First-principles data

## B$_4$HfY in Pmmm
hybrid DFT (HSE06) results
E$_f$: -0.84 eV/atom